When the manganese bismuth antimonide Mn2BiSb (P-6m2, No. 187) is calculated with DFT-r2SCAN, the magnetic polarization (J = μ_0M) from r2SCAN is 0.98 T, the μ0H_a (r2SCAN, self-consistent) is 6.2 T and the self-consistent r2SCAN energy-product limit is 190 kJ/m³.